Simulation summary

- Ti3SiC2 (space group P63/mmc), O migration by the interstitial mechanism, at rest O takes a site of C and pushes that atom out, at the highest saddle for diffusion within the (001) plane, O next to 1 Si and 1 Ti, host Si displaced off the lattice sites: r²SCAN lower O vibrational frequency ħω normal to the jump path in a rigid host lattice 20 meV, upper local-mode energy ħω_⊥ of oxygen transverse to the path (frozen host) 85 meV
- bare RuAl(110), C atom (bonded to O and 2 C, and to Ru of the surface; one of 2 alike) of intact adsorbed hexafluoroacetylacetone (enol), coverage 1.00 per nm²: PBEsol ΔSCF on r²SCAN+rVV10 geometries (remark: not checked against measurements) core-level C 1s binding-energy shift (relative to C bonded to O and 2 C in gaseous Hhfac, a mean over 2 such atoms, after adding the adsorbate-free surface's work function) -3.62 eV
- TiB2 (space group P6/mmm), migration of the tin interstitial: optB86b-vdW on r²SCAN geometries (remark: not checked against measurements) energy cost of the true interstitial over the most stable form, where it replaces a host atom on its site 2.71 eV
- BCl3 adsorbed on a bare NiO(100) slab, coverage 0.73 per nm², intact: r²SCAN+rVV10 (remark: not checked against measurements; no Hubbard U) adsorption energy, defined as E(adsorbate/surface) − E(surface) − E(free adsorbate) -2.39 eV
- diffusion of the pair of substitutional Cu and a vacancy on Al sites along the Σ3 (111)[1-10] symmetric tilt grain boundary in CsCl-type IrAl: RPBE (remark: not checked against measurements) E_seg relative to the same defect in bulk IrAl (negative = bound) 2.28 eV
- Ru (space group P63/mmc), defect pair formed by two off-centre F-on-Ru substitutionals, 96-site supercell, 2.22 Å apart, on lattice sites 2.65 Å apart, sharing no host neighbours, each F beside 2 Ru: PBEsol on rescaled r²SCAN geometries (remark: the same calculation in r2SCAN missed its lab check on indium's pairs in Cu and Ag; may include binding to the vacancy beside F) binding energy E_b (positive values indicate an attractive interaction) 1.520 eV
- ordered Hf0.5Zr0.5O2 (space group P21), K_Hf center, an ordered alloy, with the pure elements as reservoirs: HSE06 (remark: a hybrid suits this metal reservoir poorly; not checked against measurements) defect formation energy E^f for a mid-gap Fermi level 8.58 eV, stable charge state q at midgap E_F -3 e, charge-state +2 formation energy (E_F at the VB maximum) 10.53 eV, charge-state +1 formation energy (E_F at the VB maximum) 11.26 eV, charge-state -1 formation energy (E_F at the VB maximum) 13.87 eV, charge-state -3 formation energy (E_F at the VB maximum) 17.18 eV
- a regular Si-O bond near the interface of HfO2/SiO2 on Si(110), 1.0 Å into the amorphous SiO2 from interface 1, the upper (110) face of Si against SiO2, total charge 0, reaction: among the atoms of Si-O + H2, a step that breaks H-H and forms O-H and Si-H: RPBE (remark: one path at one site in one model; may include a change elsewhere in the stack; the reactants have a lower arrangement; not checked against measurements) ΔE_rxn 0.72 eV
- slab of Pca2_1 Hf0.5Zr0.5O2(111) in contact on both sides with the (111) surface of short-circuited platinum electrodes, 6 cation planes thick, ordered alloy, fcc Pt strained to fit the film, abrupt single-domain model, polarization counted from cubic fluorite, with W in place of all the outermost cations and 1 O added for each outermost cation at its top interface: r²SCAN+rVV10 (remark: not checked against measurements; an electrode reconstructed; sensitive to spin) difference in electron barrier height averaged over both contacts (upward minus downward polarisation) -0.22 eV
- cubic BAs (space group F-43m), nearest-neighbor Be_B–H_i pair, charge 0, Cs symmetry, local vibrational mode: the highest of 5, mainly a stretch of Be-H: r²SCAN harmonic vibrational wavenumber 1870 1/cm, ω_harm (64-site cell, 1 k-point) 1876 1/cm, harmonic wavenumber with deuterium substituted for the hydrogen atom of the defect 1372 1/cm
- Fe-doped Cu Σ5 (310)[001] symmetric tilt grain boundary (fcc), substituting for Cu 2.7 Å from the boundary plane, one solute atom per 0.81 nm²: r²SCAN (remark: this method missed its lab check) solute segregation energy, referenced to a substitutional site in bulk Cu (negative values favour segregation) -0.04 eV
- amorphous In-Ga-Zn oxide (In:Ga:Zn = 2:3:1), Ga atom (bonded to 5 O; 3.31 Å from the defect) at interstitial H (charge -1; as H on metal; nearest metals Zn at 1.7 Å, Ga at 2.0 Å, In at 2.2 Å, In at 2.3 Å and Zn at 2.9 Å): LAK on r²SCAN geometries (remark: such values missed their lab check; a learned potential made the glass; usually not the lowest form at this charge) ⁷¹Ga quadrupole coupling constant (C_Q) -11.9 MHz
- clean (001)-oriented C54 TiSi2 surface, O atom (in Cl2MoO; bonded to Mo, and to Si and Ti of the surface) of reacted MoOCl4 (split into Cl2Mo (on Si and Ti), O (on Si and Ti) and 2 × Cl (on Ti)), coverage 0.64 per nm²: RPBE ΔSCF on r²SCAN+rVV10 geometries (remark: not checked against measurements; the thin slab distorts; the surface is metastable, as it has a lower form; other products may be lower) ΔBE(O 1s) vs. O bonded to Mo in MoOCl4(g) (adsorbate-free surface work function Φ added) -5.03 eV
- rutile cell of 16 TiO2 formula units with 1 Ti replaced with Er and 1 H inserted interstitially, lowest arrangement found, stress-free, space group P1, the ideal rutile cell's axes a ≤ b, single domain at 0 K and fixed strain: r²SCAN+rVV10 with PBEsol's Born charges and ε∞ (remark: this method missed its lab check; the rutile cell can't hold a distortion that may lower it; the cell is polar, so this may be a frozen ferroelectric's response; undoped rutile TiO2 comes out much too soft) Tr(ε_static)/3 230, static relative permittivity along the a axis 177, static κ along the b axis 213, static k value in the c direction 301
- amorphous InGaZnO4 (cooled at 3 K/ps), O atom (bonded to 1 In and 3 Zn; 3.78 Å from the defect) at interstitial H (charge -1; as a hydroxyl; nearest metals Ga at 2.3 Å, Zn at 2.4 Å, Zn at 2.5 Å, Zn at 2.6 Å and In at 2.6 Å): r²SCAN (remark: not checked against measurements; a learned potential made the glass; it may ionize in a larger cell; metals trap two of the electrons, and in HSE06 such forms are almost never as stable as charge +1; without the cell's charged background, about 0.2 eV higher per unit of positive charge; with the core hole its sign may differ) initial-state chemical shift of the O 1s binding energy from its mean in the defect-free film 0.15 eV, initial-state O 1s core-level binding energy shift relative to the same atom in the defect-free structure 0.49 eV
- a-InGaZnO (In:Ga:Zn = 4:1:1), O atom (bonded to 3 In and 1 Zn; 3.73 Å from the defect) at interstitial H (charge +1; as a hydroxyl; nearest metals Ga at 2.6 Å, In at 2.6 Å, In at 2.8 Å, In at 3.0 Å and In at 3.3 Å): HSE06 on r²SCAN geometries (remark: such values missed their lab check; a learned potential made the glass; the structure isn't a minimum in HSE06; includes a lasting rearrangement of the glass) ¹⁷O C_Q -2.74 MHz
- bare Mo(110) surface, surface Mo atom (bonded to 10 Mo, and to 2 C of the adsorbate; 0.2 Å above the adsorbate-free surface's top heavy atom; one of 2 alike) beside intact adsorbed Cr(CO)6, coverage 0.89 per nm²: PBEsol ΔSCF on r²SCAN+rVV10 geometries (remark: its lab check passed, but had no case like this) Mo 3d5/2 BE (vs. E_F, one-point calibration to experiment) 227.88 eV, Mo 3d5/2 binding energy shift relative to the substrate peak -0.02 eV
- hydroxylated monoclinic HfO2(-111) with terminal and bridging OH densities of 2.3 and 2.3 nm⁻² respectively, band of the antisymmetric deformation of CH3 bonded to C (4 modes per cell) at the reacting site after the step O-H* + AlEt3 → O-AlEt2* + C2H6, 1.3 nm² cell: GGA-PBEsol (remark: not checked against measurements; the product may have lower forms; rough, from few k-points) infrared intensity per cell, sum of the two in-plane polarizations 18 km/mol
- elementary step SiH4* → SiH3* + H* on the Si termination of tetragonal MoSi2(112) at 6.5 nm⁻² I precoverage, 1.24 nm² cell: harmonic transition-state theory on rev-vdW-DF2 (remark: this method missed its lab check on clean surfaces' barriers; the surface itself rearranges; the layer rearranges into a lower form than its reference; the layer has a lower arrangement that the search missed) 300 °C reverse rate constant per site at unit coverages, log10(k/s⁻¹) 5.2
- a-InGaZnO (In:Ga:Zn = 5:1:6), H atom (neighbours Zn at 1.69 Å (which has 4 O), Zn at 1.93 Å (4 O), In at 2.27 Å (5 O); nearest O at 2.54 and 2.60 Å) at interstitial H (charge -1; as H on metal; nearest metals Zn at 1.7 Å, Zn at 1.9 Å, In at 2.3 Å, Zn at 2.5 Å and Zn at 3.1 Å): HSE06 on r²SCAN geometries (remark: such values missed their lab check, which had only other elements; a learned potential made the glass; usually not the lowest form at this charge; includes a lasting rearrangement of the glass) ²H QCC (C_Q) 0.044 MHz, η_Q 0.41
- PH3 adsorption on GaN(10-10) bearing Ga–OH and N–H terminations, one per top atom, coverage 1.01 per nm², intact: HSE06-D3//r²SCAN+rVV10 (remark: not checked against measurements) adsorption energy, defined as E(adsorbate/surface) − E(surface) − E(free adsorbate) -0.39 eV
- Hf(CH3O)(OH)3 + H2O → Hf(OH)4 + CH3OH (gas-phase protonolysis): r²SCAN-D4//ωB97X-D3(BJ) (remark: the same calculation in ωB97M-V missed its lab check on transition metals' reaction enthalpies) enthalpy change of the reaction at 298 K 9.2 kJ/mol
- CH2C(C)CH2 adsorbate on NiAl(100), Al-terminated: optB88-vdW//rev-vdW-DF2 (remark: the same calculation in rev-vdW-DF2 missed its lab check) reaction energy of formation from gaseous CH4 and gaseous H2 2.91 eV
- reaction Ni(Me-amd)2* → Ni(CH3NC(CH3)NCH2)(Me-amd)* + H* on Al-terminated Ni2Al3(10-11), Me-amd: N,N'-dimethylacetamidinate: harmonic transition-state theory on optB88-vdW//rev-vdW-DF2 (remark: the same calculation in rev-vdW-DF2 missed its lab check on barriers; the barrier may be too low, as DFT didn't follow the whole path) base-10 logarithm of the forward reaction rate constant in s⁻¹ at 200 °C 0.7, base-10 logarithm of the forward reaction rate constant in s⁻¹ at 300 °C 3.0, base-10 logarithm of the forward reaction rate constant in s⁻¹ at 400 °C 4.5, 300 °C reverse rate constant per site at unit coverages, log10(k/s⁻¹) -4.6, log10 of the reactive sticking coefficient at 300 °C 0.0
- P (space group Cmce), black-phosphorus-type structure, axes a < c < b, in tension along [001], other stresses relaxed: r²SCAN+rVV10 [100] lateral strain at a longitudinal tensile strain of 1% -0.2 %, [100] lateral strain at a longitudinal tensile strain of 2.5% -0.4 %, [100] lateral strain at a longitudinal tensile strain of 5% -0.8 %, [100] lateral strain at a longitudinal tensile strain of 7.5% -1.1 %, [100] lateral strain at a longitudinal tensile strain of 10% -1.3 %, [100] lateral strain at a longitudinal tensile strain of 12.5% -1.6 %
- single Sb adatom on clean Si(100)-p(2×2) with buckled dimers: rev-vdW-DF2 (remark: not checked against measurements; the adatom is metastable, as it's lower once it enters or rearranges the surface) adatom binding energy relative to the free atom (negative = bound) -2.965 eV
- GaAs, vanadium substitutional on gallium, charge -1, spin 3/2, about C3v symmetry, nucleus: Ga with 4 As at 2.42 to 2.46 Å, 4.15 Å from the atom with the most spin, mean of 3 alike: HSE06 (remark: the isotropic part lacks core polarization) gallium-69 hyperfine parameter along the principal axis of weakest coupling 64.7 MHz, gallium-69 hyperfine parameter along the principal axis of second-strongest coupling 64.9 MHz, largest-magnitude principal value of the ⁶⁹Ga hyperfine tensor 68.9 MHz
- clean AlN(10-10), F atom (in C4F3; bonded to C; F-C 1.30 Å) of reacted hexafluorobutadiene (split into 3 × F (on Al) and C4F3 (on Al and N)), coverage 1.08 per nm²: r²SCAN ΔSCF on r²SCAN+rVV10 geometries (remark: its lab check passed, but had no case like this; other products may be lower) BE(F 1s) relative to E_vac of the surface prior to adsorption (single-line experimental calibration) 691.96 eV
- hydroxylated (101) face of α-cristobalite SiO2 with 4.9 OH nm⁻² present as single silanols, band of the O-H stretch of OH bonded to Hf (the higher in wavenumber of 2 such; one mode per cell) at the reacting site after the step O-HfCl2(OH)* + H2O → O-HfCl(OH)2* + HCl (earlier: HfCl4 binds at O-H and loses Cl as HCl, then H2O replaces the grafted group's Cl with OH, releasing HCl), 1.6 nm² cell: GGA-PBEsol (remark: not checked against measurements; the product may have lower forms; rough, from few k-points) infrared intensity per cell, sum of the two in-plane polarizations 150 km/mol
- aqueous cleavage of the Si-Sb bond of SiH2(OH)-SbH2 (a cluster model of antimony-doped silicon) by acid hydrolysis with H3O⁺, 3 further explicit waters, etchant at 1 mol/L, associative path: r²SCAN-D4/SMD//B3LYP-D4 (remark: this method missed its lab check; probably too high, as the hydronium must stay beside the bond) effective activation Gibbs energy at 25 °C (maximum rise above the lowest preceding minimum, reactants included) 107.5 kJ/mol, log10 of the pseudo-first-order Eyring rate constant per bond in s⁻¹ at 25 °C and 1 mol/L etchant -6.0
- aqueous Cd(OH)(H2O)2-SeH + H3PO4 reaction (Cd–Se cleavage, CdSe cluster model), 3 further explicit waters, etchant at 1 mol/L, direct path with no adduct: ωB97M-V/C-PCM//B3LYP-D4 (remark: this method missed its lab check; includes the metal's uptake of water; the metal may hold too few waters) Gibbs free energy of association of the separated reactants into the reactant complex at 25 °C -66.6 kJ/mol, Gibbs energy of the transition state relative to the separated reactants (2 Cd-O bonds form and Cd-Se breaks, 25 °C) -23.3 kJ/mol, Gibbs free energy of the product complex relative to the separated reactants at 25 °C -29.9 kJ/mol
- a-GaZnO (Ga:Zn = 1:2), O atom (neighbours Ga at 1.83 Å (which has 5 O), Zn at 1.92 Å (4 O), Zn at 1.93 Å (3 O); 2.93 Å from the defect) at an O vacancy (charge 0; the missing O was bonded to 1 Ga and 3 Zn; nearest metals Zn at 1.4 Å, Zn at 1.8 Å, Zn at 1.8 Å, Ga at 3.2 Å and Zn at 3.2 Å): r²SCAN ΔSCF (remark: not checked against measurements; a learned potential made the glass; includes a lasting rearrangement of the glass) ΔBE(O 1s) relative to the O mean in the defect-free film 0.02 eV